* ScFePH (space group P4/nmm): r2SCAN spectral position of the reflectivity minimum 400 nm, reflectivity at the dip wavelength 32 %
* Rh7Sb (space group Fm-3m, no. 225): r2SCAN spectral position of the reflectivity minimum 420 nm, reflectivity at the dip wavelength 61 %
* Hf3CoNi2Al3 (space group P-62m): r2SCAN spectral position of the reflectivity minimum 440 nm, reflectivity at the dip wavelength 52 %
* La2Ag2In (space group Cmmm): r2SCAN spectral position of the reflectivity minimum 740 nm, reflectivity at the dip wavelength 54 %
* Ti2MnCoRh2Ga2 (space group P-4m2): r2SCAN spectral position of the reflectivity minimum 690 nm, reflectivity at the dip wavelength 47 %
* Y2Au3Al4Sn (space group P-4m2, no. 115): r2SCAN spectral position of the reflectivity minimum 710 nm, reflectivity at the dip wavelength 50 %
* MgHf3Rh4 (space group R-3m, no. 166): r2SCAN spectral position of the reflectivity minimum 530 nm, reflectivity at the dip wavelength 33 %
* WCrIr2 (space group I4/mmm, no. 139): r2SCAN spectral position of the reflectivity minimum 610 nm, reflectivity at the dip wavelength 57 %
* BaYNiO4 (space group I4mm): r2SCAN+U spectral position of the reflectivity minimum 440 nm, reflectivity at the dip wavelength 10 %
* CaMgAgSn2 (space group I-4m2, no. 119): r2SCAN spectral position of the reflectivity minimum 450 nm, reflectivity at the dip wavelength 43 %
* Ag3PdBr6Cl2 (space group C2/m, no. 12): r2SCAN+rVV10 spectral position of the reflectivity minimum 520 nm, reflectivity at the dip wavelength 17 %
* Sr2Zn5In (space group Cmcm, no. 63): r2SCAN spectral position of the reflectivity minimum 460 nm, reflectivity at the dip wavelength 52 %
* hP16-tungsten triboride: r2SCAN spectral position of the reflectivity minimum 490 nm, reflectivity at the dip wavelength 40 %
* Sc4IrAg3 (space group R-3m): r2SCAN spectral position of the reflectivity minimum 450 nm, reflectivity at the dip wavelength 32 %
* Bi3O3S (space group R-3, no. 148): r2SCAN spectral position of the reflectivity minimum 610 nm, reflectivity at the dip wavelength 17 %
* Ca3Ag2Al9 (space group Immm): r2SCAN spectral position of the reflectivity minimum 530 nm, reflectivity at the dip wavelength 60 %
* RhGaAl (space group I4mm, no. 107): r2SCAN spectral position of the reflectivity minimum 660 nm, reflectivity at the dip wavelength 39 %
* Ca3Ru4Sn4 (space group I-43m): r2SCAN spectral position of the reflectivity minimum 560 nm, reflectivity at the dip wavelength 36 %
* Y12Ni6P (space group Im-3): r2SCAN spectral position of the reflectivity minimum 700 nm, reflectivity at the dip wavelength 47 %
* La3Ga4Si4 (space group C2/m, no. 12): r2SCAN spectral position of the reflectivity minimum 480 nm, reflectivity at the dip wavelength 52 %
* MnAuAl2 (space group P4/mmm, no. 123): r2SCAN spectral position of the reflectivity minimum 390 nm, reflectivity at the dip wavelength 42 %
* Mg2CuAg (space group Fm-3m): r2SCAN spectral position of the reflectivity minimum 660 nm, reflectivity at the dip wavelength 66 %
* Ba2Au6GaSi2 (space group R-3m, no. 166): r2SCAN spectral position of the reflectivity minimum 400 nm, reflectivity at the dip wavelength 35 %
* CaZrAs2 (space group R3m, no. 160): r2SCAN spectral position of the reflectivity minimum 540 nm, reflectivity at the dip wavelength 28 %